La$_3$RhSi$_3$ in C2/m by DFT (r2SCAN) => states at the Fermi level 0.68 per eV per atom